First-principles data

Si on C's site near the interface of nitrided SiO2 on 4H-SiC(11-20) (6.8 Å into the 4H-SiC from interface 2, at a site bonded to 4 Si) was studied in HSE06 (remark: one site in one model; one charge is only metastable; this method missed its lab check), where its E_opt(+2 → +1) above EV of 4H-SiC equals 0.21 eV, its lattice relaxation energy following the vertical +2 → +1 transition equals 0.34 eV, its E_opt(+1 → +2) above EV of 4H-SiC equals -0.40 eV, its lattice relaxation energy following the vertical +1 → +2 transition equals 0.28 eV and its mass-weighted displacement ΔQ between charge states +2 and +1 equals 1.1 amu^½ Å.